Simulation summary

compound; method; shortest film–substrate distance [Å]; interface dipole barrier [eV]
P4/mmm TiAl(110) on P42/mnm ZnSb2O6(101), fit 2; r2SCAN+rVV10; 1.80; -1.35